crystal, system, method, remark, harmonic wavenumber [1/cm]
α-cristobalite SiO2(101) with 4.9 single silanols per nm², "band of the O-H stretch of weakly hydrogen-bonded OH bonded to Si (the 2nd highest in wavenumber of 3 such; one mode per cell) at the reacting site after the step Hf-O-H* + ZrCl4 → Hf-O-ZrCl3* + HCl (earlier: HfCl4 binds at O-H and loses Cl as HCl, then H2O replaces the grafted group's Cl with OH, releasing HCl (three times)), 1.6 nm² cell", rev-vdW-DF2, such values missed their lab check in r2SCAN+rVV10; the product may have lower forms, 3549